wurtzite AlN (space group P63mc), interstitial P
functional: DD-RSH-CAM
remark: the guest may have taken a host atom's site
nearest-neighbour P–Al distance, charge state -3: 2.08 angstrom